First-principles data

the reaction SiH2N(C(CH3)(NCH3))(CH3)* → SiHN(C(CH3)(NCH3))(CH3)* + H* on Ru(10-15) was studied in rev-vdW-DF2 (remark: this method missed its lab check), where its transition-state energy relative to the adsorbed reactant equals 0.17 eV.
the reaction N2H4* → 2 NH2* on Ir(111) precovered with 1.2 (MeCp) per nm² (1.61 nm² of surface per periodic cell) was studied in rev-vdW-DF2 (remark: this method missed its lab check on clean surfaces' barriers), where its transition-state energy relative to the adsorbed reactant equals 0.29 eV and its reverse reaction barrier with respect to separately adsorbed products equals 1.39 eV.
the reaction Mo(N(CH3)2)4* → Mo(N(CH3)2)3* + N(CH3)2* on Mo(110) precovered with 1.7 N(CH3)2 per nm² (1.75 nm² cell) was studied in r²SCAN+rVV10//rev-vdW-DF2 (remark: the same calculation in rev-vdW-DF2 missed its lab check on clean surfaces' barriers), where its transition-state energy relative to the adsorbed reactant equals 0.06 eV, its E<sub>a</sub>,app (from the gas-phase reactant) equals -3.92 eV and its ΔΔE_TS (covered − clean, each vs. gas phase) equals 0.43 eV.
Within RPBE//rev-vdW-DF2, Al(CH<sub>3</sub>)<sub>2</sub>Cl* → Al(CH<sub>3</sub>)Cl* + CH<sub>3</sub>* on Al-terminated θ-CuAl<sub>2</sub>(001) is found to have a transition-state energy relative to the adsorbed reactant of 0.44 eV and an E<sub>a</sub>,app (from the gas-phase reactant) of -0.13 eV.
*SiHCl → *SiCl + *H over Rh(211) was studied in RPBE//rev-vdW-DF2, where its transition-state energy relative to the adsorbed reactant equals 0.16 eV.
Within rev-vdW-DF2, SiClF<sub>3</sub>(ads) → SiF<sub>3</sub>(ads) + Cl(ads) on Si-terminated tetragonal MoSi<sub>2</sub>(112) (remark: this method missed its lab check) is found to have a transition-state energy relative to the adsorbed reactant of 0.58 eV and an E<sub>a</sub>,app (from the gas-phase reactant) of 0.30 eV.
N–O bond cleavage in adsorbed NO, leaving N* and O*, on TaSi<sub>2</sub>(10-12) with Si termination was studied in RPBE//rev-vdW-DF2 (remark: the surface itself rearranges), where its transition-state energy relative to the adsorbed reactant equals 0.24 eV.
the reaction SiClOCH(CH3)2* → SiOCH(CH3)2* + Cl* on Si-terminated C54-TiSi2(111) was studied in optB88-vdW//rev-vdW-DF2 (remark: the same calculation in rev-vdW-DF2 missed its lab check), where its transition-state energy relative to the adsorbed reactant equals 0.65 eV.
Within RPBE//rev-vdW-DF2, the reaction CH3C(O)CHCC* → CH2C(O)CHCC* + H* on Si-terminated CoSi2(111) (remark: the surface itself rearranges) is found to have a transition-state energy relative to the adsorbed reactant of 1.74 eV.
Within rev-vdW-DF2, TiNBr* → TiBr* + N* on TiN(100) (N/Ti-terminated) (remark: this method missed its lab check; the saddle has no imaginary mode on a rigid slab) is found to have a transition-state energy relative to the adsorbed reactant of 3.09 eV.
Within r²SCAN+rVV10//rev-vdW-DF2, SiClCH2CHCH2* dissociation to SiCH2CHCH2* + Cl* on Si-terminated PtSi(011) (cell axes ordered b < a < c) (remark: the same calculation in rev-vdW-DF2 missed its lab check; the barrier may be far too high, as the path may not begin at the reactant's lowest pose) is found to have a transition-state energy relative to the adsorbed reactant of 0.60 eV.
Within r²SCAN+rVV10//rev-vdW-DF2, the reaction Nb(CH3)Cl2* → NbCl2* + CH3* on Si-terminated NbSi2(10-12) (remark: the same calculation in rev-vdW-DF2 missed its lab check; the surface itself rearranges) is found to have a transition-state energy relative to the adsorbed reactant of 0.87 eV.